- Fe2 Mn1 Ni1 [Fm-3m, cubic]: DFT (r2SCAN) density 7.789 g/cm³, mean distance to the nearest neighbour 2.499 Å, lattice constant a 5.770 Å, mean distance from the Ni site to its 8 nearest neighbours 2.499 Å
- Nb6CoPt [Pm-3]: DFT (r2SCAN) density 10.02 g/cm³, mean distance to the nearest neighbour 2.620 Å, lattice constant a 5.124 Å, mean distance from the Pt site to its 12 nearest neighbours 2.870 Å
- F6 Hf1 Mg1 [P-31c, trigonal]: DFT (r2SCAN) density 5.017 g/cm³, mean distance to the nearest neighbour 1.980 Å, lattice constant a 5.064 Å, lattice constant c 9.444 Å
- Co2 In3 Ni1 [I4/mmm, tetragonal], ordered I4/mmm structure with 67% unlike-atom pairs: DFT-PBEsol density 9.796 g/cm³, mean distance to the nearest neighbour 2.669 Å, lattice constant a 4.371 Å, lattice constant c 18.49 Å
- Co2 Pt1 Si2 Ti1 [P-4m2, tetragonal]: DFT (r2SCAN) density 8.092 g/cm³, mean distance to the nearest neighbour 2.384 Å, lattice constant a 3.909 Å, lattice constant c 5.600 Å, mean distance from the Ti site to its 4 nearest neighbours 2.472 Å
- Cu1 Ni1 O2 [R-3m, rhombohedral]: DFT (r2SCAN) density 6.194 g/cm³, mean distance to the nearest neighbour 1.849 Å, lattice constant a 2.913 Å, lattice constant c 16.88 Å, mean distance from the Ni site to its 6 nearest neighbours 1.957 Å
- F6 Sc1 Tl1 [R-3, rhombohedral]: DFT (r2SCAN) density 5.016 g/cm³, mean distance to the nearest neighbour 2.043 Å, lattice constant a 5.299 Å, lattice constant c 14.84 Å, mean distance from the Sc site to its 6 nearest neighbours 2.025 Å
- C4H12Sn [Pnma, orthorhombic]: r2SCAN+D3(BJ) density 1.774 g/cm³, mean distance to the nearest neighbour 1.151 Å, lattice constant a 13.27 Å, lattice constant b 7.963 Å, lattice constant c 6.334 Å, mean distance from the Sn site to its 4 nearest neighbours 2.156 Å
- Gd1 In4 La3 [P4/mmm, tetragonal]: DFT-PBEsol density 7.494 g/cm³, mean distance to the nearest neighbour 3.318 Å, lattice constant a 3.833 Å, lattice constant c 15.59 Å, mean distance from the Gd site to its 8 nearest neighbours 3.235 Å
- In2 Te1 [P63/mmc, hexagonal]: DFT (r2SCAN) density 6.170 g/cm³, mean distance to the nearest neighbour 3.167 Å, lattice constant a 4.455 Å, lattice constant c 11.19 Å, mean distance from the Te site to its 6 nearest neighbours 3.167 Å [measured: In2 Te1 (phase not stated): density = 6.47 g/cm³]
- orthorhombic NaTaO3 [Pnma]: DFT-PBEsol density 7.100 g/cm³, mean distance to the nearest neighbour 2.066 Å, lattice constant a 5.532 Å, lattice constant b 7.787 Å, lattice constant c 5.471 Å, shortest distance from Ta to another atom 1.982 Å [measured: density = 7.127 g/cm³ (single crystal), a = 3.881 Å (perovskite, pseudocubic one-formula cell, on the paper's own axes)]
- Bi2 K2 Rb2 Sn1 [R-3m, rhombohedral]: DFT (r2SCAN) density 3.679 g/cm³, mean distance to the nearest neighbour 3.387 Å, lattice constant a 6.266 Å, lattice constant c 31.29 Å, mean distance from the Sn site to its 2 nearest neighbours 2.891 Å
- Ru1 Zn5 Zr1 [P4/mmm, tetragonal]: DFT (r2SCAN) density 7.393 g/cm³, mean distance to the nearest neighbour 2.612 Å, lattice constant a 4.359 Å, lattice constant c 6.138 Å, mean distance from the Ru site to its 8 nearest neighbours 2.530 Å
- Al1 In5 Sb6 [Pm, monoclinic]: hybrid DFT (HSE06) density 5.420 g/cm³, mean distance to the nearest neighbour 2.776 Å, lattice constant a 7.936 Å, lattice constant b 4.581 Å, lattice constant c 11.22 Å, β of the conventional cell 89.97 °
- BaAgCu2 [R-3m]: DFT (r2SCAN) density 6.588 g/cm³, mean distance to the nearest neighbour 2.720 Å, lattice constant a 4.458 Å, lattice constant c 16.35 Å, mean distance from the Cu site to its 6 nearest neighbours 2.635 Å
- N1 O2 Sc1 Zr1 [I212121, orthorhombic]: hybrid DFT (HSE06) density 4.866 g/cm³, mean distance to the nearest neighbour 2.067 Å, lattice constant a 5.367 Å, lattice constant b 5.708 Å, lattice constant c 8.118 Å, mean distance from the Zr site to its 6 nearest neighbours 2.141 Å
- O1 S1 Zn2 [Pmmn, orthorhombic]: DFT-PBEsol density 5.582 g/cm³, mean distance to the nearest neighbour 2.087 Å, lattice constant a 3.503 Å, lattice constant b 4.056 Å, lattice constant c 7.486 Å, mean distance from the Zn site to its first shell of neighbours 2.054 Å
- Cl1 O1 Sc1 [C2/m, monoclinic]: r2SCAN+D3(BJ) density 2.975 g/cm³, mean distance to the nearest neighbour 2.279 Å, lattice constant a 16.72 Å, lattice constant b 3.701 Å, lattice constant c 6.969 Å, β of the conventional cell 93.63 °
- Hf2RuPdP2 [Pmm2]: hybrid DFT (HSE06) density 9.978 g/cm³, mean distance to the nearest neighbour 2.542 Å
- Nb2Se9 [C2/c]: HSE06+D3 density 5.133 g/cm³, mean distance to the nearest neighbour 2.404 Å, lattice constant a 10.94 Å, lattice constant b 12.93 Å, lattice constant c 8.249 Å, β of the conventional cell 96.05 °
- Bi3 Hg4 Rb1 [P4/mmm, tetragonal]: DFT (r2SCAN) density 9.500 g/cm³, mean distance to the nearest neighbour 3.157 Å, lattice constant a 5.702 Å, lattice constant c 8.143 Å, mean distance from the Hg site to its 9 nearest neighbours 3.475 Å
- Pb2SeTe [Pmn21]: r2SCAN+rVV10 density 8.070 g/cm³, mean distance to the nearest neighbour 3.070 Å, lattice constant a 4.478 Å, lattice constant b 12.63 Å, lattice constant c 4.520 Å, mean distance from the Pb site to its 3 nearest neighbours 3.082 Å
- AgFe4MnSe8 [F-43m]: DFT (r2SCAN) (remark: not the ground state) density 5.753 g/cm³, mean distance to the nearest neighbour 2.486 Å, lattice constant a 10.55 Å, mean distance from the Fe site to its 6 nearest neighbours 2.518 Å
- PbSb [R3m]: r2SCAN+rVV10 density 7.609 g/cm³, mean distance to the nearest neighbour 2.958 Å, lattice constant a 4.477 Å, lattice constant c 24.81 Å, mean distance from the Pb site to its 4 nearest neighbours 2.983 Å